Simulation summary

compound	space group	system	functional	remark	result
CaV2O6	C2/m	substitutional Nd on the Ca site (Nd_{Ca})	r²SCAN with HSE06 band edges	-	non-4f unpaired-electron count for net charge +1 0.00; non-4f unpaired-electron count for net charge 0 1
ZrCu2Zn	Fm-3m	isolated Si solute atom	r2SCAN meta-GGA	it replaces Zn	solution energy E_sol at solute saturation 0.77 eV; volume change -2.2 Å³ per solute atom
AgInSeS	Cc	Se vacancy (VSe)	DD-RSH-CAM	-	E(2+/0) - E_VBM 0.63 eV; E_CBM - E(2+/0) 1.00 eV
GeSiS3	P2_1/c	substitutional P on the Si site (PSi)	r²SCAN+rVV10 with HSE06 band edges	-	ZPL energy for electron capture by the 0 charge state 1.65 eV; reorganization energy for electron capture by the q = 0 defect 1.06 eV; average phonon energy for electron capture in charge state 0 28 meV; lower bound on the electron–phonon coupling strength (Huang–Rhys S) for electron capture at defect charge 0 37.1; classical barrier for nonradiative electron capture in the 0 charge state 0.08 eV; luminescence band maximum for radiative capture of an electron by the defect with charge 0 0.60 eV